Simulation summary

formula, space group, system, theory, remark, result
tetragonal N2 Te1 Th2, I4/mmm, -, DFT (r2SCAN), -, formation energy from the elements -2.1 eV atom⁻¹
triclinic Ag1 F48 Pd8 Sr7, P-1, -, DFT (r2SCAN), -, volume per atom 15 Å^3/atom
tetragonal Ag2 Be1 Se4 Si1, I-4, -, DFT (r2SCAN), -, mass density 5.29 g/cm³; energy above the lowest-energy combination of other phases 17 meV atom⁻¹; cohesive energy E_c 3.52 eV atom⁻¹
trigonal Co2 Si3 Y1, P-3m1, -, DFT (r2SCAN), -, magnetic moment per atom 0.0 Bohr magnetons per atom
orthorhombic As1 Cs1 In1, Immm, -, "r2SCAN+rVV10, with faces that a learned potential relaxed and DFT didn't", -, "nanoparticle formation energy ΔE_f at a size of 5 nm, using slab models relaxed only with a machine-learned interatomic potential -0.371 eV atom⁻¹"
cubic C1 La1 N3 Th3, Pm-3m, -, hybrid DFT (HSE06), -, mass density 10.31 g/cm³; energy above the lowest-energy combination of other phases 19 meV atom⁻¹
cubic Ba4 O12 Sc3 Tc1, Im-3m, "ion: H, by: interstitial, directions: 3", "r2SCAN (on a learned potential's structures, which DFT didn't relax again where its forces were small, with any size correction from that potential's own relaxations)", -, activation barrier for interstitial hydrogen migration in three dimensions 0.18 eV
cubic Be4 Ge19 Sr4, I-43m, phosphorus dopant on a germanium site (P_Ge), a hydrogen-like model (on r2SCAN's band mass), a hydrogen-like estimate, depth of the P donor level below the CBM 0.00 eV; deepest defect level measured from the nearest band edge 0.00 eV
hexagonal Ge1 Mn1 Ta1, P-62m, -, DFT (r2SCAN), the magnetic order is undecided, maximum local magnetic moment 3.02 μB; magnetisation μ_0M 0.21 T; modulus of the electron spin polarization P(E_F) 22 %; energy of the lowest non-ferromagnetic order relative to the ferromagnetic state -71 meV per magnetic atom
tetragonal Ag2 Bi1 O4, I4_1/a, -, hybrid DFT (HSE06), -, maximum local magnetic moment 0.25 μB; magnetisation μ_0M 0.13 T
orthorhombic C2 Li2, Immm, -, hybrid DFT (HSE06), -, calculated bandgap energy 4.7 eV
orthorhombic B1 Ir1 Mn1, Cmcm, -, DFT (r2SCAN), -, formation energy from the elements -0.3 eV atom⁻¹
Mg3Hf4N8, R-3m, "neutral N vacancy, N-rich", DFT (r2SCAN), -, formation enthalpy -1.2 eV
BaPdTe2, Cmcm, -, DFT (r2SCAN), -, formation energy from the elements -1.1 eV atom⁻¹
Ca2Cu6Pt7AuO24, P-1, -, r2SCAN+U, -, volume per atom 11 Å^3/atom
orthorhombic Si1 Th1, Cmcm, (010) face, DFT (r2SCAN), "on (010), next to Th", r²SCAN co-adsorption energy of adjacent CH4 fragments -0.73 eV